Simulation summary

According to EV93, BiSb3Te6 in C2/m, #12 (C2/m order with 47% unlike pairs) has an electronic density of states near the Fermi level (within about 0.4 eV) of 0.591 states/eV per atom.
At the r2SCAN meta-GGA level, Ni2Cu2InBi in P-6m2, #187 shows an electronic density of states near the Fermi level (within about 0.2 eV) of 0.286 states/eV per atom.
At the SG4 level, AuCu in Pm-3m (+1.2% biaxial strain in the (001) plane) (remark: doubtful: the k-mesh, or the interpolation on it, may be too coarse) shows an E_strain of -1.086 meV atom⁻¹.
According to rMS-RPBEl, PuPt2 in Fd-3m (remark: doubtful: the average over energy may be far from the value at the Fermi level itself, and can even change the other way) has an electronic density of states near the Fermi level (within about 0.2 eV) of 2.602 states/eV per atom.
According to GGA-PBEsol, PbCdSSe in R-3m, #166 has a ΔEf of -0.52 eV/atom.
At the PET-OMat-S (machine-learned potential) level, HfMn2Ni9 in P4/mmm, #123 (+1.5% uniaxial strain along [100]) shows a V/N of 11.9 A^3/atom.
At the r²SCAN+D3(BJ) level, S in I4/mmm, #139 shows an elastic tensor component C13 of 2.41 GPa, an elastic tensor component C33 of 44.78 GPa, an elastic tensor component C44 of 8.15 GPa and a VRH Poisson's ratio of 0.295. In the lab, S (amorphous, glassy) shows a Poisson's ratio of 0.379 (273 K).
According to r2SCAN meta-GGA, Pb3ZnS4 in P-43m, #215 (on the lattice of Pb3ZnSe4) has a median of the optical transition energies of 4.357 eV.
According to GGA-PBEsol, Zr3InN in Pm-3m, #221 (-2% uniaxial strain along [001]) (remark: doubtful) has an E_strain of 0.057 meV atom⁻¹.
At the PET-OMAD-S (machine-learned potential) level, Ag12CuIn3 in P4/mmm, #123 (-1.2% uniaxial strain along [110]) shows an E_strain of 0.679 meV atom⁻¹ and an applied uniaxial stress (σ > 0 for tension) of -1.058 GPa.
At the HSEsol level, Co6SnTeSe in I4mm, #107 (no spin) (remark: doubtful: it includes the strain energy of another functional's geometry) shows a ΔE vs. the FM-initialized calculation of 499.6 meV per Co atom.
According to vdW-DF2, ordered In0.25Ga0.75Sb0.75As0.25 in R3m, #160 (-3% uniaxial strain along [11-20]) has a V/N of 32.4 A^3/atom.
According to GGA-PBEsol, NbMo in C2/m, #12 (remark: without LO-TO splitting) has a highest-frequency Γ mode without LO–TO splitting of 254 1/cm.
At the r²SCAN+D3(BJ) level, C6H11NO2 in Pna21 (at 8 GPa) shows a V/N of 6.3 A^3/atom.
At the r²SCAN0 level, CsAgBr2Cl in I4/mmm, #139 (remark: doubtful) shows a calculated band gap Eg of 0.28 eV.
According to r²SCAN+SOC, KFeTa2O6 in Fm-3m, #225 (remark: not the ground state) has a total magnetic moment per atom of 0.32 μB per atom.